Simulation summary

Crystal; Space group; System; Theory; Mean-field TC from exchange constants fitted to HSE06 energies of magnetic configurations [K]; Curie–Weiss temperature ΘCW from a spin-model fit to HSE06 energies of magnetic orders [K]; HSE06 spin-wave bandwidth from exchange constants fitted to magnetic orderings [meV]; Spin-wave stiffness constant from a fit to HSE06 energies of magnetic configurations [meV Å²]
calcite-type vanadium borate; #167; transition: Curie; HSE06 fit to orders; 38; 38; 22; 19